{"formula": "Ge5S6", "sg": "C2/m", "xc": "DFT-PBEsol", "DOS near EF (about ±0.4 eV) [states/eV per atom]": 0.345}
{"formula": "InPd4BiSb2", "sg": "P1", "xc": "DFT-HSE06", "DOS near EF (about ±0.4 eV) [states/eV per atom]": 0.339}
{"formula": "Mn3Al2B2", "sg": "Cmmm", "case": "NM calculation", "xc": "HISS", "DOS near EF (about ±0.4 eV) [states/eV per atom]": 0.294}
{"formula": "GeSi10C5", "sg": "P3m1", "case": "at 16 GPa", "xc": "LAK", "DOS near EF (about ±0.4 eV) [states/eV per atom]": 0.218}
{"formula": "Zr4Ta2SiC4", "sg": "C2/m", "xc": "optB88-vdW", "DOS near EF (about ±0.4 eV) [states/eV per atom]": 0.335}
{"formula": "Ni12AlP3", "sg": "P4/mmm", "case": "under biaxial strain of +1.6% in the (100) plane", "xc": "DFT-HSE06", "DOS near EF (about ±0.4 eV) [states/eV per atom]": 0.414, "strain energy per atom [meV per atom]": 4.715, "average in-plane stress (tensile positive) [GPa]": 4.260}
{"formula": "Cr2FeCo9N3", "sg": "P-3m1", "xc": "PBEsol+SOC", "DOS near EF (about ±0.4 eV) [states/eV per atom]": 1.006, "largest on-site spin moment [μB]": 3.102, "maximum absolute site-resolved orbital moment m_orb [μB]": 0.066}
{"formula": "CePd2Al3In5", "sg": "Cm", "xc": "HISS", "DOS near EF (about ±0.4 eV) [states/eV per atom]": 0.199, "spin polarisation in the vicinity of the Fermi level [%]": -0.13, "largest on-site spin moment [μB]": 1.013}
{"formula": "Cr3WB4", "sg": "Pc", "case": "+2.4% biaxial strain in the (001) plane", "xc": "MGGAC", "DOS near EF (about ±0.4 eV) [states/eV per atom]": 0.563}
{"formula": "TaNbN2", "sg": "P-3m1", "xc": "DFT (LDA)", "DOS near EF (about ±0.4 eV) [states/eV per atom]": 0.279}
{"formula": "CeIr3", "sg": "R-3m", "case": "uniaxial strain ε = +0.8% along [11-20]", "xc": "BEEF-vdW", "DOS near EF (about ±0.4 eV) [states/eV per atom]": 1.922, "strain energy per atom [meV per atom]": 0.631, "stress along the uniaxial loading direction (positive for tension) [GPa]": 1.203}
{"formula": "HfTiPt9In", "sg": "I4/mmm", "case": "at 8 GPa", "xc": "DFT-PBEsol", "DOS near EF (about ±0.4 eV) [states/eV per atom]": 0.384}